Calculated properties

Crystal & Case & Method & Remark & Initial-state O 1s binding energy relative to the average for oxygen in the defect-free film [eV] & Initial-state contribution to the O 1s binding energy shift, referenced to the same atom with no defect present [eV] \\
\hline
a-InGaZnO₄ model prepared by cooling at 3 K/ps & O atom (bonded to 2 In and 2 Zn; 3.67 Å from the defect) at interstitial H (charge -1; as a hydroxyl; nearest metals Ga at 2.3 Å, Zn at 2.5 Å, Zn at 2.6 Å, In at 3.0 Å and Zn at 3.1 Å) & DFT (r2SCAN) & not checked against measurements; a learned potential made the glass; it may ionize in a larger cell; metals trap two of the electrons, and in HSE06 such forms are almost never as stable as charge +1; without the cell's charged background, about 0.2 eV higher per unit of positive charge; with the core hole its sign may differ & -0.15 & 0.10 \\